Simulation summary

r2SCAN predicts that triclinic Ag1 Br1 Cl3 Ga1 (P1, no. 1) (uniaxial [100] strain of +2%) has a lowest optical phonon frequency at Γ (imaginary shown as negative) of 27.18 1/cm.
r2SCAN gives Mg2ScSn (P4/mmm) (-1.2% biaxial strain in the (001) plane) a volume of 21 Å³/atom.
SCAN predicts that tetragonal ordered MgSe0.2Te0.8 (I-4m2, no. 119) (-3% (001) biaxial strain, out-of-plane dimension fixed) has a theoretical smallest direct gap of 2.890 eV.
PBEsol gives triclinic Br1 Cl2 Cu2 Hg1 I1 (P1, no. 1) (+1.6% (001) biaxial strain, out-of-plane dimension fixed) a strain energy of 1.875 meV atom⁻¹ and a ⟨σ∥⟩ (tension positive) of 0.675 GPa.
PET-OMat-S (machine-learned potential) predicts that tetragonal Co4 Ir1 (I4/m, no. 87) has a formation enthalpy of 0.0 eV per atom.
PET-OMAD-S+D3(BJ) (machine-learned potential) gives tetragonal As1 Li1 Pb1 (P4/nmm, no. 129) an elastic constant C44 of 16.01 GPa, a Voigt-Reuss-Hill Poisson ratio ν_VRH of 0.297, a longitudinal wave speed cL in a polycrystal of 3.193 km s⁻¹, a transverse elastic wave velocity in the polycrystal of 1.716 km s⁻¹ and a Debye temperature from elastic wave velocities of 209.1 K.
BEEF-vdW predicts that 2H-TaS2 (P63/mmc) has a lowest optical phonon frequency at Γ (imaginary shown as negative) of 14.50 1/cm.
HSE06 predicts that rhombohedral Hg1 In4 S1 Sb4 (R3m, no. 160) has a theoretical E_gap of 0.2 eV.
MACE-MPA-0 (machine-learned potential) gives cubic Al1 Mn1 Ni1 Pt1 (F-43m, no. 216) a volume of 14 Å³/atom.
PBEsol gives tetragonal ordered Mg0.5Zn0.5O (P4/nmm, no. 129) (under an applied pressure of 8 GPa) a volume of 9 Å³/atom.
SevenNet-0+D3(BJ) (machine-learned potential) predicts that monoclinic ordered In0.5Ga0.5Se0.75Te0.25 (Cm, no. 8) (+1% isotropic strain within the (100) plane) has a strain energy of 1.385 meV atom⁻¹ and a ⟨σ∥⟩ (tension positive) of 0.765 GPa.
rSCAN gives tetragonal O4 Pt1 Sn1 (I41md, no. 109) (remark: doubtful: it includes the strain energy of another functional's geometry) a formation enthalpy of -1.3 eV per atom.
r2SCAN+SOC gives tetragonal Al1 B1 Hf1 Ti2 (P4/mmm, no. 123) (fixed HfTi2InB cell) an average DOS within approximately ±0.2 eV of the Fermi level of 0.563 states/eV per atom.
PBEsol gives triclinic As1 Au2 In1 S4 (P1, no. 1) (under an applied pressure of 6 GPa) a lattice constant a of 6.291 Å, a c-axis length of 6.039 Å, a density ρ of 7.710 g/cm³, a ⟨dNN⟩ of 2.330 Å, a min. As–1NN distance of 2.268 Å and a first-shell As bond distance (max.) of 2.313 Å.
AM05 gives tetragonal Al1 B2 Ru2 (P4/mbm, no. 127) a volume of 10 Å³/atom.
HSE06 predicts that rhombohedral Bi2 Hf1 O6 Sr1 (R3, no. 146) (under an applied pressure of 6 GPa) has a volume of 15 Å³/atom.
MACE-MPA-0 (machine-learned potential) gives orthorhombic ordered Cd0.4Zn0.6S0.4Se0.6 (Imm2, no. 44) (uniaxial [010] strain of -2.25%) a strain energy of 2.357 meV atom⁻¹ and an applied uniaxial stress (σ > 0 for tension) of -1.384 GPa.
r2SCAN gives monoclinic Cu1 Nb3 Rh2 (C2/m, no. 12) an average DOS within approximately ±0.4 eV of the Fermi level of 0.834 states/eV per atom, a maximum zone-centre vibrational frequency of the computational cell of 258.1 1/cm and an energy relative to the composition-weighted average of NbRh and NbCu in their P2/m forms of -3.074 meV atom⁻¹.
r2SCAN gives tetragonal As4 Be1 Pb2 Zn1 (I-42m, no. 121) a formation enthalpy of -0.1 eV per atom.
LDA gives tetragonal Au2 Mg1 Sc1 (P4/mmm, no. 123) an average DOS within approximately ±0.2 eV of the Fermi level of 0.467 states/eV per atom, a ⟨vF⟩ of 7.268 10⁵ m/s and an energy relative to the Fm-3m phase of 33.73 meV atom⁻¹.
r2SCAN predicts that monoclinic ordered ZnGeP1.5Sb0.5 (C2, no. 5) (remark: doubtful) has an electron effective mass of 0.13 m₀.
optB86b-vdW gives stannite-type silver zinc tin sulfide a volume of 23 Å³/atom.
PBEsol gives rhombohedral Al6 Si5 (R-3c, no. 167) a volume of 19 Å³/atom.
PBEsol predicts that Y10CuAu (I4/mmm) (on the lattice of La10CuAu) (remark: without LO-TO splitting) has a highest Γ-point phonon frequency of 142 1/cm.